DFT results

formula, symmetry, theory, result
V2ZnAl, "P4/mmm, #123", r2SCAN meta-GGA, formation energy per atom -0.27 eV per atom
Li2CaPuS4, "I-4m2, #119", r2SCAN meta-GGA, mn* parallel to the (001) plane 21 mₑ; me* along c 13 mₑ
Sr3Cu3(PO4)4, "C2/c, #15", r2SCAN+U, net magnetic moment μ 0.00 μB/atom
Ag2ZrTeO6, R-3, HSE06 hybrid DFT, calculated electronic band gap 3.45 eV
TiV3Mo4, "P4/mmm, #123", r2SCAN meta-GGA, resistivity–mean free path product along the worst axis 5.70 ×10⁻¹⁶ Ω m²
LaAu5, F-43m, r2SCAN meta-GGA, wavelength of the dip in R(λ) 570 nm; reflectance at the dip 40 %
Hf2Rh3In2, "R-3m, #166", r2SCAN meta-GGA, real part of the dielectric function at 633 nm 9.5; imaginary part of the relative permittivity at 633 nm 18
K2NaCu2Br6, "C2/m, #12", r2SCAN+rVV10, V/N 30.2 Å^3/atom
MgZr2Al, "P4/mmm, #123", r2SCAN meta-GGA, R(450 nm) 50 %; R(550 nm) 51 %; R(633 nm) 52 %; R(650 nm) 53 %
C11H8N4, "P2_1/m, #11", r2SCAN+rVV10, energy spacing of the two uppermost valence bands 0.00 eV
MoB2O6, "Ibam, #72", r2SCAN meta-GGA, mean Mo Bader volume 10.4 Å³; mean B Bader volume 1.2 Å³; mean O Bader volume 14.6 Å³
CaCoIrSi2, "I-4m2, #119", r2SCAN meta-GGA, calculated electronic band gap 0.00 eV